Computed values

compound  space group  functional  result
TiRh4Pt4  Cm, No. 8  DFT (r2SCAN)  number of 3d electrons per titanium atom in filled states 2.7; normalized first moment of the occupied Ti 3d projected density of states about EF -2.64 eV; number of 4d electrons per rhodium atom in filled states 8.2; normalized first moment of the occupied Rh 4d projected density of states about EF -2.75 eV; number of 5d electrons per platinum atom in filled states 8.9; normalized first moment of the occupied Pt 5d projected density of states about EF -3.82 eV
Tl4CeY3Se8  R-3m, No. 166  r²SCAN+rVV10  number of 4d electrons per yttrium atom in filled states 1.7; number of 4p electrons per selenium atom in filled states 4.6; Se 4p-band center vs. VBM (occupied states) -3.02 eV
Ni4GaAl3  R3  DFT (r2SCAN)  number of 3d electrons per nickel atom in filled states 8.9; normalized first moment of the occupied Ni 3d projected density of states about EF -2.05 eV; number of 4s electrons per gallium atom in filled states 1.1; normalized first moment of the occupied Ga 4s projected density of states about EF -7.22 eV; number of 4p electrons per gallium atom in filled states 2.5; normalized first moment of the occupied Ga 4p projected density of states about EF -4.10 eV
C13H12BrF3O2  P21, No. 4  r²SCAN+rVV10  number of 4p electrons per bromine atom in filled states 5.0; Br 4p-band center vs. VBM (occupied states) -2.26 eV; number of 2p electrons per fluorine atom in filled states 5.1; F 2p-band center vs. VBM (occupied states) -6.57 eV
antiperovskite Mg3BiN  -  DFT (r2SCAN)  number of 6s electrons per bismuth atom in filled states 1.8; Bi 6s-band center vs. VBM (occupied states) -11.05 eV; number of 6p electrons per bismuth atom in filled states 5.0; Bi 6p-band center vs. VBM (occupied states) -2.45 eV; number of 2p electrons per nitrogen atom in filled states 5.0; N 2p-band center vs. VBM (occupied states) -3.04 eV
orthorhombic La2CoO4  Cmce, No. 64  r²SCAN+U  number of 2p electrons per oxygen atom in filled states 4.9; O 2p-band center vs. VBM (occupied states) -3.08 eV
Mg2SiSe4  Pnma  DFT (r2SCAN)  number of 3p electrons per silicon atom in filled states 2.3; number of 4p electrons per selenium atom in filled states 4.9; Se 4p-band center vs. VBM (occupied states) -2.12 eV
C10H14N2O4S  P-1, No. 2  r²SCAN+rVV10  number of 2p electrons per carbon atom in filled states 2.6; C 2p-band center vs. VBM (occupied states) -4.86 eV; number of 1s electrons per hydrogen atom in filled states 0.7; H 1s-band center vs. VBM (occupied states) -4.87 eV; number of 2p electrons per oxygen atom in filled states 4.4; O 2p-band center vs. VBM (occupied states) -3.84 eV
Ca2LaZn  I4/mmm, No. 139  DFT (r2SCAN)  number of 5d electrons per lanthanum atom in filled states 3.1; normalized first moment of the occupied La 5d projected density of states about EF -1.14 eV; number of 4f electrons per lanthanum atom in filled states 0.1; normalized first moment of the occupied La 4f projected density of states about EF -0.84 eV; number of 3d electrons per zinc atom in filled states 10; normalized first moment of the occupied Zn 3d projected density of states about EF -7.17 eV
MnPt6Sn  P4/mmm, No. 123  DFT (r2SCAN)  number of 5p electrons per tin atom in filled states 2.5; normalized first moment of the occupied Sn 5p projected density of states about EF -5.21 eV
VAsO2Br  P21/m, No. 11  r²SCAN+U  number of 2p electrons per oxygen atom in filled states 4.9; O 2p-band center vs. VBM (occupied states) -4.74 eV; number of 4p electrons per bromine atom in filled states 5.5; Br 4p-band center vs. VBM (occupied states) -3.62 eV
LiAc2SbS6  P21/c, No. 14  DFT (r2SCAN)  number of 6d electrons per actinium atom in filled states 1.7; number of 5f electrons per actinium atom in filled states 0.5; Ac 5f-band center vs. VBM (occupied states) -3.03 eV; number of 5s electrons per antimony atom in filled states 1.3; Sb 5s-band center vs. VBM (occupied states) -9.88 eV; number of 5p electrons per antimony atom in filled states 2.4
AgSbH2F8  P-1, No. 2  r²SCAN+rVV10  number of 4d electrons per silver atom in filled states 10; Ag 4d-band center vs. VBM (occupied states) -0.49 eV; number of 5s electrons per antimony atom in filled states 0.6; Sb 5s-band center vs. VBM (occupied states) -9.32 eV; number of 5p electrons per antimony atom in filled states 0.8; Sb 5p-band center vs. VBM (occupied states) -6.07 eV
Ni5Pt  Cmmm  DFT (r2SCAN)  number of 3d electrons per nickel atom in filled states 8.8; normalized first moment of the occupied Ni 3d projected density of states about EF -2.29 eV; number of 5d electrons per platinum atom in filled states 9.1; normalized first moment of the occupied Pt 5d projected density of states about EF -4.07 eV
TlCuScS3  P21/m, No. 11  DFT (r2SCAN)  number of 3p electrons per sulfur atom in filled states 4.8; normalized first moment of the occupied S 3p projected density of states about EF -2.49 eV
NaAgPuBr5  C2/c, No. 15  r²SCAN+U  number of 4d electrons per silver atom in filled states 9.9; Ag 4d-band center vs. VBM (occupied states) -2.07 eV; number of 6d electrons per plutonium atom in filled states 1.8; number of 5f electrons per plutonium atom in filled states 5.3; Pu 5f-band center vs. VBM (occupied states) -0.65 eV; number of 4p electrons per bromine atom in filled states 5.4